First-principles data

| Crystal | Symmetry | Case | Theory | Remark | Electron affinity [eV] |
|---|---|---|---|---|---|
| (010) ordered Mg0.5Zn0.5O surface | #8 | 6.5 Å thick | PBEsol | - | 3.62 |
| Cu2InScO4 | P-3m1 | (11-20) surface, 4.9 Å film | r²SCAN | - | 3.63 |
| (100) AlTaO4 surface | #12 | 5.8 Å thick | HSE06@PBE | - | 2.59 |
| (11-20) CSi7 surface | #160 | 3.7 Å thick | LDA | - | 4.60 |
| akimotoite (MgSiO3) | R-3 | (10-11) surface, 3.9 Å film | LDA | - | 2.66 |
| ScTeI | - | freestanding sheet | PBEsol | doubtful | 4.53 |
| ordered Sb2S1.5Se0.5Te | #6 | freestanding sheet, number of layers: 3 | LDA | doubtful | 4.72 |
| (001) cubic Na3SbS4 surface | - | 17.8 Å thick | HSE06@PBE | - | 3.79 |
| (010) ordered Ge0.5Si0.5O2 surface | #65 | 12.3 Å thick | PBEsol | - | 5.60 |
| PbF4 | #139 | freestanding sheet, number of layers: 2 | r2SCAN+D3(BJ) | - | 8.02 |
| CdSnSb2 | R3m | (11-20) surface, 4.7 Å film | PBE | - | 4.21 |
| (11-20) ordered Cd0.5Hg0.5S0.5Se0.5 surface | #156 | 4.2 Å thick | PBE | - | 3.78 |
| (11-20) ordered CaCl1.5Br0.5 surface | #187 | 7.1 Å thick | revPBE+D3(BJ) | - | 1.90 |
| ordered CdI1.5Cl0.5 | #166 | freestanding sheet, number of layers: 2 | HSE06@PBE | - | 3.93 |
| (11-20) Al3P2As surface | #156 | 9.8 Å thick | PBE+D3 | - | 4.51 |
| ordered PbS0.5Se0.5 | - | freestanding sheet | LDA | doubtful | 3.40 |
| InAlN2 | Cm | (010) surface, 5.0 Å film | HSE06@PBE | - | 4.16 |
| ZrO2 | - | (100) surface slab, ca. 7 Å thick | HSEsol | - | 1.97 |
| 2H-WTe2 | - | freestanding sheet, number of layers: 1 | HSE06 | - | 3.52 |
| (11-20) PbSnSSe surface | #160 | 4.3 Å thick | HSE06@PBE | - | 3.19 |
| (11-20) ZnHfSb2 surface | #160 | 4.5 Å thick | PBE | - | 4.38 |
| (11-20) YAlN2 surface | #156 | 5.2 Å thick | PBE | - | 2.27 |
| (11-20) ordered AlAs0.5Sb0.5 surface | #160 | 8.4 Å thick | HSE06 | - | 4.02 |
| (0001) K3P surface | #194 | 15.2 Å thick | PBE | - | 1.86 |